DFT results

| Crystal | System | Method | Remark | Bond distance R(O–H) [Å] | Bond distance R(O–Si) [Å] | O–Al bond length to the adsorbate [Å] | d(H···O) of the donated H-bond [Å] |
|---|---|---|---|---|---|---|---|
| hydroxylated α-cristobalite SiO2(101) (single silanols, 4.9 OH/nm²) | surface O atom (bonded to H and Si, and to Al of the adsorbate; donating an H bond to O; level with the adsorbate-free surface's top heavy atom) beside intact adsorbed Al2Cl6, coverage = 0.61/nm2 | r²SCAN+rVV10 | partly dissociated, with a bond stretched by over 18%; at best metastable, as a reacted form is lower | 0.99 | 1.71 | 1.86 | 2.08 |